Simulation summary

Q: What does r²SCAN give for TiAlSbO₆ [P4₂nm] (temperature: 300)?
A: The maximum directional lattice thermal conductivity at 300 K from the Boltzmann transport equation with r2SCAN is 16.39 W/m-K, the r2SCAN-BTE orientationally averaged lattice thermal conductivity at 300 K in the isotopically pure limit is 15.68 W/m-K, the four-phonon scattering fraction for heat-carrying modes at 300 K from the Boltzmann transport equation with r2SCAN is 3.1 %, the phonon mean-free-path at a normalised accumulated thermal conductivity of 0.5 at 300 K (Peierls–Boltzmann equation, r²SCAN) is 65.4 nm, the BTE-calculated LTC along the a axis at 300 K using r2SCAN is 15.15 W/m-K and the lattice contribution to the thermal conductivity along b at 300 K (Boltzmann transport, r2SCAN meta-GGA) is 15.15 W/m-K.

Q: What does r²SCAN give for cubic RuTe₂ (temperature: 300)?
A: The maximum directional lattice thermal conductivity at 300 K from the Boltzmann transport equation with r2SCAN is 17.01 W/m-K, the r2SCAN-BTE orientationally averaged lattice thermal conductivity at 300 K in the isotopically pure limit is 19.34 W/m-K, the four-phonon scattering fraction for heat-carrying modes at 300 K from the Boltzmann transport equation with r2SCAN is 5.0 %, the phonon mean-free-path at a normalised accumulated thermal conductivity of 0.5 at 300 K (Peierls–Boltzmann equation, r²SCAN) is 59.1 nm, the BTE-calculated LTC along the a axis at 300 K using r2SCAN is 17.01 W/m-K and the lattice contribution to the thermal conductivity along b at 300 K (Boltzmann transport, r2SCAN meta-GGA) is 17.01 W/m-K.

Q: What does r²SCAN give for Zn₂GeP₂Se [I-4m2] (temperature: 300)?
A: The maximum directional lattice thermal conductivity at 300 K from the Boltzmann transport equation with r2SCAN is 24.04 W/m-K, the r2SCAN-BTE orientationally averaged lattice thermal conductivity at 300 K in the isotopically pure limit is 22.74 W/m-K, the four-phonon scattering fraction for heat-carrying modes at 300 K from the Boltzmann transport equation with r2SCAN is 12.2 %, the phonon mean-free-path at a normalised accumulated thermal conductivity of 0.5 at 300 K (Peierls–Boltzmann equation, r²SCAN) is 197.2 nm, the BTE-calculated LTC along the a axis at 300 K using r2SCAN is 24.04 W/m-K and the lattice contribution to the thermal conductivity along b at 300 K (Boltzmann transport, r2SCAN meta-GGA) is 24.04 W/m-K.

Task: estimate the r²SCAN result for LuAlTeO6 [P312] (temperature: 300).
Answer: maximum directional lattice thermal conductivity at 300 K from the Boltzmann transport equation with r2SCAN 13.94 W/m-K, r2SCAN-BTE orientationally averaged lattice thermal conductivity at 300 K in the isotopically pure limit 13.22 W/m-K, four-phonon scattering fraction for heat-carrying modes at 300 K from the Boltzmann transport equation with r2SCAN 3.1 %, phonon mean-free-path at a normalised accumulated thermal conductivity of 0.5 at 300 K (Peierls–Boltzmann equation, r²SCAN) 62.5 nm, BTE-calculated LTC along the a axis at 300 K using r2SCAN 13.94 W/m-K and lattice contribution to the thermal conductivity along b at 300 K (Boltzmann transport, r2SCAN meta-GGA) 13.94 W/m-K

Q: What does r²SCAN give for wurtzite BeTe [P6₃mc] (temperature: 300)?
A: The maximum directional lattice thermal conductivity at 300 K from the Boltzmann transport equation with r2SCAN is 61.47 W/m-K, the r2SCAN-BTE orientationally averaged lattice thermal conductivity at 300 K in the isotopically pure limit is 119.32 W/m-K, the four-phonon scattering fraction for heat-carrying modes at 300 K from the Boltzmann transport equation with r2SCAN is 10.3 %, the phonon mean-free-path at a normalised accumulated thermal conductivity of 0.5 at 300 K (Peierls–Boltzmann equation, r²SCAN) is 138.6 nm, the BTE-calculated LTC along the a axis at 300 K using r2SCAN is 61.47 W/m-K and the lattice contribution to the thermal conductivity along b at 300 K (Boltzmann transport, r2SCAN meta-GGA) is 61.47 W/m-K.

Task: estimate the r²SCAN result for ScAsO₄ [Cmmm] (temperature: 300).
Answer: maximum directional lattice thermal conductivity at 300 K from the Boltzmann transport equation with r2SCAN 31.61 W/m-K, r2SCAN-BTE orientationally averaged lattice thermal conductivity at 300 K in the isotopically pure limit 21.96 W/m-K, four-phonon scattering fraction for heat-carrying modes at 300 K from the Boltzmann transport equation with r2SCAN 5.6 %, phonon mean-free-path at a normalised accumulated thermal conductivity of 0.5 at 300 K (Peierls–Boltzmann equation, r²SCAN) 33.5 nm, BTE-calculated LTC along the a axis at 300 K using r2SCAN 12.42 W/m-K and lattice contribution to the thermal conductivity along b at 300 K (Boltzmann transport, r2SCAN meta-GGA) 21.79 W/m-K

Q: What does r²SCAN give for ZnB₂O₄ [I-4] (temperature: 300)?
A: The maximum directional lattice thermal conductivity at 300 K from the Boltzmann transport equation with r2SCAN is 29.09 W/m-K, the r2SCAN-BTE orientationally averaged lattice thermal conductivity at 300 K in the isotopically pure limit is 29.87 W/m-K, the four-phonon scattering fraction for heat-carrying modes at 300 K from the Boltzmann transport equation with r2SCAN is 3.6 %, the phonon mean-free-path at a normalised accumulated thermal conductivity of 0.5 at 300 K (Peierls–Boltzmann equation, r²SCAN) is 221.8 nm, the BTE-calculated LTC along the a axis at 300 K using r2SCAN is 28.31 W/m-K and the lattice contribution to the thermal conductivity along b at 300 K (Boltzmann transport, r2SCAN meta-GGA) is 28.31 W/m-K.

Q: What does r²SCAN give for MgLi₂S₂ [P-3m1] (temperature: 300, grain: 20)?
A: The maximum directional lattice thermal conductivity at 300 K from the Boltzmann transport equation with r2SCAN is 6.40 W/m-K, the r2SCAN-BTE orientationally averaged lattice thermal conductivity at 300 K in the isotopically pure limit is 6.47 W/m-K, the four-phonon scattering fraction for heat-carrying modes at 300 K from the Boltzmann transport equation with r2SCAN is 12.8 %, the phonon mean-free-path at a normalised accumulated thermal conductivity of 0.5 at 300 K (Peierls–Boltzmann equation, r²SCAN) is 14.4 nm, the BTE-calculated LTC along the a axis at 300 K using r2SCAN is 6.26 W/m-K and the lattice contribution to the thermal conductivity along b at 300 K (Boltzmann transport, r2SCAN meta-GGA) is 6.26 W/m-K.

Q: What does r²SCAN give for AlScF₆ [R-3] (temperature: 300)?
A: The maximum directional lattice thermal conductivity at 300 K from the Boltzmann transport equation with r2SCAN is 6.90 W/m-K, the r2SCAN-BTE orientationally averaged lattice thermal conductivity at 300 K in the isotopically pure limit is 5.76 W/m-K, the four-phonon scattering fraction for heat-carrying modes at 300 K from the Boltzmann transport equation with r2SCAN is 15.0 %, the phonon mean-free-path at a normalised accumulated thermal conductivity of 0.5 at 300 K (Peierls–Boltzmann equation, r²SCAN) is 6.2 nm, the BTE-calculated LTC along the a axis at 300 K using r2SCAN is 5.19 W/m-K and the lattice contribution to the thermal conductivity along b at 300 K (Boltzmann transport, r2SCAN meta-GGA) is 5.19 W/m-K.

Q: What does r2SCAN+rVV10 give for CdTlRbSe₃ [Cc] (temperature: 300)?
A: The maximum directional lattice thermal conductivity at 300 K from the Boltzmann transport equation with r2SCAN is 0.43 W/m-K, the r2SCAN-BTE orientationally averaged lattice thermal conductivity at 300 K in the isotopically pure limit is 0.37 W/m-K, the four-phonon scattering fraction for heat-carrying modes at 300 K from the Boltzmann transport equation with r2SCAN is 20.1 %, the phonon mean-free-path at a normalised accumulated thermal conductivity of 0.5 at 300 K (Peierls–Boltzmann equation, r²SCAN) is 17.6 nm, the BTE-calculated LTC along the a axis at 300 K using r2SCAN is 0.42 W/m-K and the lattice contribution to the thermal conductivity along b at 300 K (Boltzmann transport, r2SCAN meta-GGA) is 0.43 W/m-K.

Q: What does r²SCAN give for ScAuO₂ [R-3m] (temperature: 300)?
A: The maximum directional lattice thermal conductivity at 300 K from the Boltzmann transport equation with r2SCAN is 21.83 W/m-K, the r2SCAN-BTE orientationally averaged lattice thermal conductivity at 300 K in the isotopically pure limit is 17.56 W/m-K, the four-phonon scattering fraction for heat-carrying modes at 300 K from the Boltzmann transport equation with r2SCAN is 14.0 %, the phonon mean-free-path at a normalised accumulated thermal conductivity of 0.5 at 300 K (Peierls–Boltzmann equation, r²SCAN) is 42.3 nm, the BTE-calculated LTC along the a axis at 300 K using r2SCAN is 15.41 W/m-K and the lattice contribution to the thermal conductivity along b at 300 K (Boltzmann transport, r2SCAN meta-GGA) is 15.41 W/m-K.

Q: What does r²SCAN give for GaZn₂Ag₂YTe₂O₁₂ [I4₁/acd] (temperature: 300)?
A: The maximum directional lattice thermal conductivity at 300 K from the Boltzmann transport equation with r2SCAN is 2.25 W/m-K, the r2SCAN-BTE orientationally averaged lattice thermal conductivity at 300 K in the isotopically pure limit is 2.10 W/m-K, the four-phonon scattering fraction for heat-carrying modes at 300 K from the Boltzmann transport equation with r2SCAN is 8.3 %, the phonon mean-free-path at a normalised accumulated thermal conductivity of 0.5 at 300 K (Peierls–Boltzmann equation, r²SCAN) is 53.7 nm, the BTE-calculated LTC along the a axis at 300 K using r2SCAN is 2.25 W/m-K and the lattice contribution to the thermal conductivity along b at 300 K (Boltzmann transport, r2SCAN meta-GGA) is 2.25 W/m-K.

Task: estimate the r²SCAN result for Be7SiN6 [P-4m2] (temperature: 300).
Answer: maximum directional lattice thermal conductivity at 300 K from the Boltzmann transport equation with r2SCAN 36.41 W/m-K, r2SCAN-BTE orientationally averaged lattice thermal conductivity at 300 K in the isotopically pure limit 28.65 W/m-K, four-phonon scattering fraction for heat-carrying modes at 300 K from the Boltzmann transport equation with r2SCAN 8.6 %, phonon mean-free-path at a normalised accumulated thermal conductivity of 0.5 at 300 K (Peierls–Boltzmann equation, r²SCAN) 21.1 nm, BTE-calculated LTC along the a axis at 300 K using r2SCAN 36.41 W/m-K and lattice contribution to the thermal conductivity along b at 300 K (Boltzmann transport, r2SCAN meta-GGA) 36.41 W/m-K

Task: estimate the r²SCAN result for B1 YN.
Answer: maximum directional lattice thermal conductivity at 300 K from the Boltzmann transport equation with r2SCAN 21.22 W/m-K

Task: estimate the r²SCAN result for NiK₂F₆ [P-3m1] (temperature: 300).
Answer: maximum directional lattice thermal conductivity at 300 K from the Boltzmann transport equation with r2SCAN 1.01 W/m-K, r2SCAN-BTE orientationally averaged lattice thermal conductivity at 300 K in the isotopically pure limit 0.93 W/m-K, four-phonon scattering fraction for heat-carrying modes at 300 K from the Boltzmann transport equation with r2SCAN 21.0 %, phonon mean-free-path at a normalised accumulated thermal conductivity of 0.5 at 300 K (Peierls–Boltzmann equation, r²SCAN) 6.8 nm, BTE-calculated LTC along the a axis at 300 K using r2SCAN 1.01 W/m-K and lattice contribution to the thermal conductivity along b at 300 K (Boltzmann transport, r2SCAN meta-GGA) 1.01 W/m-K

Q: What does r²SCAN give for Ga₂BeGeN₄ [Pmn2₁] (temperature: 300)?
A: The maximum directional lattice thermal conductivity at 300 K from the Boltzmann transport equation with r2SCAN is 70.60 W/m-K, the r2SCAN-BTE orientationally averaged lattice thermal conductivity at 300 K in the isotopically pure limit is 75.40 W/m-K, the four-phonon scattering fraction for heat-carrying modes at 300 K from the Boltzmann transport equation with r2SCAN is 1.8 %, the phonon mean-free-path at a normalised accumulated thermal conductivity of 0.5 at 300 K (Peierls–Boltzmann equation, r²SCAN) is 261.8 nm, the BTE-calculated LTC along the a axis at 300 K using r2SCAN is 61.26 W/m-K and the lattice contribution to the thermal conductivity along b at 300 K (Boltzmann transport, r2SCAN meta-GGA) is 69.42 W/m-K.

Task: estimate the r2SCAN+rVV10 result for MgTe [F-43m] (temperature: 300).
Answer: maximum directional lattice thermal conductivity at 300 K from the Boltzmann transport equation with r2SCAN 15.29 W/m-K, r2SCAN-BTE orientationally averaged lattice thermal conductivity at 300 K in the isotopically pure limit 16.04 W/m-K, four-phonon scattering fraction for heat-carrying modes at 300 K from the Boltzmann transport equation with r2SCAN 18.3 %, phonon mean-free-path at a normalised accumulated thermal conductivity of 0.5 at 300 K (Peierls–Boltzmann equation, r²SCAN) 122.8 nm, BTE-calculated LTC along the a axis at 300 K using r2SCAN 15.29 W/m-K and lattice contribution to the thermal conductivity along b at 300 K (Boltzmann transport, r2SCAN meta-GGA) 15.29 W/m-K

Task: estimate the r2SCAN+rVV10 result for pyrite-type CdS₂ (temperature: 300).
Answer: maximum directional lattice thermal conductivity at 300 K from the Boltzmann transport equation with r2SCAN 3.07 W/m-K, r2SCAN-BTE orientationally averaged lattice thermal conductivity at 300 K in the isotopically pure limit 3.09 W/m-K, four-phonon scattering fraction for heat-carrying modes at 300 K from the Boltzmann transport equation with r2SCAN 10.8 %, phonon mean-free-path at a normalised accumulated thermal conductivity of 0.5 at 300 K (Peierls–Boltzmann equation, r²SCAN) 47.9 nm, BTE-calculated LTC along the a axis at 300 K using r2SCAN 3.07 W/m-K and lattice contribution to the thermal conductivity along b at 300 K (Boltzmann transport, r2SCAN meta-GGA) 3.07 W/m-K

Task: estimate the r²SCAN result for ordered Ge₀.₅Si₀.₅O₂ [Cmmm] (temperature: 300).
Answer: maximum directional lattice thermal conductivity at 300 K from the Boltzmann transport equation with r2SCAN 68.61 W/m-K, r2SCAN-BTE orientationally averaged lattice thermal conductivity at 300 K in the isotopically pure limit 55.00 W/m-K, four-phonon scattering fraction for heat-carrying modes at 300 K from the Boltzmann transport equation with r2SCAN 2.3 %, phonon mean-free-path at a normalised accumulated thermal conductivity of 0.5 at 300 K (Peierls–Boltzmann equation, r²SCAN) 63.7 nm, BTE-calculated LTC along the a axis at 300 K using r2SCAN 48.28 W/m-K and lattice contribution to the thermal conductivity along b at 300 K (Boltzmann transport, r2SCAN meta-GGA) 40.89 W/m-K

Task: estimate the r²SCAN result for LaCuO2 [P63/mmc] (temperature: 300).
Answer: maximum directional lattice thermal conductivity at 300 K from the Boltzmann transport equation with r2SCAN 16.13 W/m-K, r2SCAN-BTE orientationally averaged lattice thermal conductivity at 300 K in the isotopically pure limit 13.90 W/m-K, four-phonon scattering fraction for heat-carrying modes at 300 K from the Boltzmann transport equation with r2SCAN 13.1 %, phonon mean-free-path at a normalised accumulated thermal conductivity of 0.5 at 300 K (Peierls–Boltzmann equation, r²SCAN) 128.5 nm, BTE-calculated LTC along the a axis at 300 K using r2SCAN 12.71 W/m-K and lattice contribution to the thermal conductivity along b at 300 K (Boltzmann transport, r2SCAN meta-GGA) 12.71 W/m-K

Task: estimate the r2SCAN+rVV10 result for Ag2ZnSiTe4 [I-4] (temperature: 300).
Answer: maximum directional lattice thermal conductivity at 300 K from the Boltzmann transport equation with r2SCAN 1.04 W/m-K, r2SCAN-BTE orientationally averaged lattice thermal conductivity at 300 K in the isotopically pure limit 1.02 W/m-K, four-phonon scattering fraction for heat-carrying modes at 300 K from the Boltzmann transport equation with r2SCAN 26.5 %, phonon mean-free-path at a normalised accumulated thermal conductivity of 0.5 at 300 K (Peierls–Boltzmann equation, r²SCAN) 32.5 nm, BTE-calculated LTC along the a axis at 300 K using r2SCAN 1.04 W/m-K and lattice contribution to the thermal conductivity along b at 300 K (Boltzmann transport, r2SCAN meta-GGA) 1.04 W/m-K

Q: What does r²SCAN give for Ga₂AuIr₈Ta₉Ge₇ [P3m1]?
A: The maximum directional lattice thermal conductivity at 300 K from the Boltzmann transport equation with r2SCAN is 23.69 W/m-K.

Q: What does r2SCAN+rVV10 give for SnZnCs₂Te₄ [C2/c] (temperature: 300)?
A: The maximum directional lattice thermal conductivity at 300 K from the Boltzmann transport equation with r2SCAN is 0.31 W/m-K, the r2SCAN-BTE orientationally averaged lattice thermal conductivity at 300 K in the isotopically pure limit is 0.27 W/m-K, the four-phonon scattering fraction for heat-carrying modes at 300 K from the Boltzmann transport equation with r2SCAN is 20.5 %, the phonon mean-free-path at a normalised accumulated thermal conductivity of 0.5 at 300 K (Peierls–Boltzmann equation, r²SCAN) is 13.8 nm, the BTE-calculated LTC along the a axis at 300 K using r2SCAN is 0.30 W/m-K and the lattice contribution to the thermal conductivity along b at 300 K (Boltzmann transport, r2SCAN meta-GGA) is 0.29 W/m-K.

Q: What does r²SCAN give for CuNi₄Ti₄ScGe₅ [R3m] (temperature: 300)?
A: The maximum directional lattice thermal conductivity at 300 K from the Boltzmann transport equation with r2SCAN is 16.87 W/m-K, the r2SCAN-BTE orientationally averaged lattice thermal conductivity at 300 K in the isotopically pure limit is 16.12 W/m-K, the four-phonon scattering fraction for heat-carrying modes at 300 K from the Boltzmann transport equation with r2SCAN is 3.3 %, the phonon mean-free-path at a normalised accumulated thermal conductivity of 0.5 at 300 K (Peierls–Boltzmann equation, r²SCAN) is 52.9 nm, the BTE-calculated LTC along the a axis at 300 K using r2SCAN is 16.87 W/m-K and the lattice contribution to the thermal conductivity along b at 300 K (Boltzmann transport, r2SCAN meta-GGA) is 16.87 W/m-K.